Calculated properties

crystal	space group	system	theory	result	experiment
CuAuGa2O4	P-6m2	-	DFT-HSE06	theoretical VBM–CBM gap 1.49 eV	-
(110)-oriented O8Ru3Sr2 surface	C2/m, monoclinic	-	DFT-r2SCAN	surface energy per unit area 1.01 J/m^2	-
SrCu2SnSe4	Ama2	-	DFT-HSE06	theoretical smallest direct gap 1.46 eV; theoretical E_g (with SOC) 1.39 eV	-
AlNiTa	F-43m, cubic	-	DFT-HSE06	theoretical smallest direct gap 0.21 eV	-
AlCuP4Si2	I-42m, tetragonal	-	DFT-HSE06	theoretical smallest direct gap 1.26 eV	-
ZrB (zirconium monoboride)	R-3m, rhombohedral	-	r2SCAN+rVV10	theoretical VBM–CBM gap 0.00 eV	ZrB (cubic, Fm-3m): band gap 0 eV (a metal, no gap)
K2N2O5	Pmc21, orthorhombic	-	DFT-HSE06	theoretical smallest direct gap 4.07 eV	-
(001)-oriented GeMoSi surface	Cmcm, orthorhombic	-	DFT-r2SCAN	adsorption energy of intact H2 (r²SCAN) -0.61 eV	-
Hf11N16Nb5	I4mm, tetragonal	-	DFT-r2SCAN	density 12.09 g/cm^3; energy above the lowest-energy combination of other phases 68 meV per atom; crystal binding energy relative to isolated atoms 7.29 eV atom⁻¹; Fermi-level density of states 0.21 per eV per atom	-
Ir4Li3Te12Zr2	P-3m1, trigonal	-	r2SCAN+D4	G 29 GPa; E 73 GPa	-
LiCuMgSe2	P3m1	-	DD-RSH-CAM with spin-orbit coupling	theoretical VBM–CBM gap 2.75 eV	-
(010)-oriented Cd4Rh4VZn surface	Cmmm, orthorhombic	-	the study of adsorption in HSE06+D4 (starting from r2SCAN's structures)	H adsorption energy (HSE06+D4) 0.40 eV; CO adsorption energy (HSE06+D4) -0.27 eV; E_ads(H) − E_ads(CO) (HSE06+D4) 0.67 eV	-
AlAsSi2	I-42d, tetragonal	-	DFT-r2SCAN	incompressibility 75 GPa	-
N12Nb2Re5W	Amm2, orthorhombic	-	DFT-PBEsol	density 11.19 g/cm^3; energy above the lowest-energy combination of other phases 21 meV per atom; Fermi-level density of states 0.38 per eV per atom	-
O2Sc2Te	P21/m, monoclinic	-	r2SCAN+rVV10	atomic volume 16.9 Å^3/atom	-
(210)-oriented As4BGa3 surface	Pmn21, orthorhombic	-	DFT-r2SCAN	surface energy per unit area 0.65 J/m^2	-
AlAuSe4Zn2	R-3m, rhombohedral	-	DFT-r2SCAN	density 6.01 g/cm^3; energy above the lowest-energy combination of other phases 56 meV per atom; crystal binding energy relative to isolated atoms 3.22 eV atom⁻¹	-
AcBaCu4	C2/m, monoclinic	-	DFT-r2SCAN	density 7.28 g/cm^3; energy above the lowest-energy combination of other phases 36 meV per atom; crystal binding energy relative to isolated atoms 3.60 eV atom⁻¹; Fermi-level density of states 0.58 per eV per atom	-
MgN2Zr	R-3m, rhombohedral	-	r2SCANh	atomic volume 11.4 Å^3/atom	-
TlInSe2	R-3m	-	DFT-r2SCAN	incompressibility 46 GPa	-
In14Se24Te6Zn9	C2, monoclinic	-	r2SCAN+rVV10	E_form -0.63 eV atom⁻¹	-
Ba12PbS28Zn12Zr	I4/m, tetragonal	-	HSEsol	theoretical smallest direct gap 1.67 eV; theoretical E_g (with SOC) 1.62 eV; density 4.67 g/cm^3; energy above the lowest-energy combination of other phases 33 meV per atom	-
AsCa2Ir	Amm2, orthorhombic	-	r2SCAN+rVV10	E_form -0.77 eV atom⁻¹	-
(101)-oriented IrNb surface	P4/mmm, tetragonal	-	DFT-r2SCAN	surface energy per unit area 2.33 J/m^2	-
CsGe3P3	C2/m, monoclinic	-	DFT-HSE06	theoretical smallest direct gap 1.82 eV	-
C8Mo4TaZr3	P63/mmc, hexagonal	-	DFT-r2SCAN	E_form -0.52 eV atom⁻¹	-
Ba2Ge5Ni5Rb	P4/nmm, tetragonal	-	r2SCAN+rVV10	E_form -0.41 eV atom⁻¹	-
ψ-Au3In2	-	-	DFT-r2SCAN	mean formation energy of a set of vacancies 0.25 eV	-
Zr3WRe5	R-3	(01-15) surface	DFT-r2SCAN	surface energy per unit area 3.08 J/m^2	-
Bi2Mg6O9	P-3, trigonal	-	DFT-HSE06	theoretical smallest direct gap 4.12 eV	-
GdO12Sc2Y2Zr	Cm, monoclinic	-	DFT-r2SCAN	atomic volume 12.2 Å^3/atom	-
AgS3TlU	Cmcm, orthorhombic	-	r2SCAN+rVV10	magnetic moment 0.33 μB per atom	-